[DFT-r2SCAN] NiSi (nickel monosilicide) [Pmmn], (001) face, d_slab = 14.0 Å (remark: doubtful: it includes the strain energy of another functional's geometry): surface formation energy = 2.05 J/m²
[DFT (LDA)] rhombohedral boron nitride, two-dimensional structure, 1 monolayer: cleavage energy = 0.16 J/m²